DFT results

Calculations on tetragonal SrAu2Si2 (#139) with r²SCAN (remark: metallic, and in good metals electrons carry most of the heat) yield a κe (Wiedemann–Franz, 300 K) of 44 W m-1 K-1, a ratio of bulk to shear moduli (K/G) of 2.13, a longitudinal sound velocity vL of 4.16 km/s, a shear sound velocity of 2.23 km/s, an average speed of sound of 2.49 km/s, a characteristic Debye temperature Θ of 274 K and a minimum lattice thermal conductivity of 0.65 W m-1 K-1.
Calculations on monoclinic Ca3Th2PuAs6 (#12) with r2SCAN+rVV10 yield a b-axis electron effective mass of 5.8 m_0, a me* (15° from c*) of 7.0 m_0 and an effective mass mn* for electrons 15° away from the a axis of 15 m_0.
Calculations on K2Sn3Cl8 (C2/m) with HSE yield a computed Eg^dir of 3.83 eV, a computed electronic band gap Eg with SOC included of 3.71 eV and a computed Eg^dir (with SOC) of 3.78 eV.
Calculations on rhombohedral Ag3BiTe3 (#148) with r2SCAN shifted to the HSE06 gap + spin-orbit coupling yield a zero-frequency electronic refractive index of 4.86, a high-frequency dielectric constant of 23.6, an index of refraction at 589 nm of 4.01, a long-wavelength birefringence of 0.300, a birefringence Δn at 589 nm of 0.522 and an E_onset (direct absorption, α = 1/μm) of 0.94 eV.
Calculations on cubic HfZr3C4 (#221) with r²SCAN yield an optical reflectivity R at 450 nm of 39 %, an optical reflectivity R at 550 nm of 43 %, an optical reflectivity R at 633 nm of 46 % and an optical reflectivity R at 650 nm of 46 %.
With r2SCAN shifted to the HSE06 gap, we obtain for KH2PO4 (P21) an index of refraction at 18° to the a-axis for a wavelength of 589 nm of 1.50, a nb(589 nm) of 1.52 and a RI at 589 nm (16° from the c axis) of 1.53. In experiments on KH2PO4 (KDP, I-42d), the refractive index is 1.5115 (single crystal, at 546 nm, in the basal plane).
With r2SCAN+rVV10, we obtain for Ba2MnTe3 (Pnma) a ratio of bulk to shear moduli (K/G) of 1.83, a longitudinal sound velocity vL of 3.27 km/s, a shear sound velocity of 1.84 km/s, an average speed of sound of 2.04 km/s, a characteristic Debye temperature Θ of 184 K and a minimum lattice thermal conductivity of 0.35 W m-1 K-1.
Calculations on trigonal La3MgP2N6 (#164) with r²SCAN yield a La 5d projected DOS at the Fermi level (states/eV per La atom) of 0.14, a La 4f projected DOS at the Fermi level (states/eV per La atom) of 0.027, a P 3p projected DOS at the Fermi level (states/eV per P atom) of 0.23 and a N 2p projected DOS at the Fermi level (states/eV per N atom) of 0.20.
Calculations on monoclinic La6BiSb2As3 (#12) with r2SCAN+rVV10 yield a La 5d projected DOS at the Fermi level (states/eV per La atom) of 0.064, a La 4f projected DOS at the Fermi level (states/eV per La atom) of 0.015, a Bi 6s projected DOS at the Fermi level (states/eV per Bi atom) of 0.00, a Bi 6p projected DOS at the Fermi level (states/eV per Bi atom) of 0.10, a Sb 5s projected DOS at the Fermi level (states/eV per Sb atom) of 0.00 and a Sb 5p projected DOS at the Fermi level (states/eV per Sb atom) of 0.065.
Calculations on Fe2Al (I4/mmm) with r²SCAN yield a formation energy from the elements of -0.20 eV atom⁻¹.
Calculations on tetragonal Cs3RhF7 (#127) with r²SCAN yield an energy offset ΔE to the next same-spin valence band of 0.00 eV and a magnitude of the VBM offset between spin channels of 0.25 eV.
With r²SCAN, we obtain for orthorhombic La2In5Sn (#55) a Drude plasma energy ħΩ_p of 4.80 eV, an rms electron group velocity at EF of 7.37 ×10⁵ m/s, a ρ·λ of 17.2 ×10⁻¹⁶ Ω m², a minimum plasma frequency of 4.65 eV, a maximum Drude plasma frequency of 4.96 eV and a ρλ product along the best axis of 16.7 ×10⁻¹⁶ Ω m².